First-principles data

Task: estimate the r²SCAN+rVV10 result for a surface O atom (bonded to Ga, and to Hf of the adsorbate; 0.4 Å below the adsorbate-free surface's top heavy atom) beside the adsorbed product of the step O-H* + HfCl4 → O-HfCl3* + HCl on amorphous InGaZnO4 with 6.9 OH per nm² (coverage 0.86 per nm²) (remark: one small patch, and a learned potential made the glass; the surface is metastable, as it has a lower form; the product may have lower forms).
Answer: d(O–Ga) 1.83 angstrom and r(O_surf–Hf_ads) 1.86 angstrom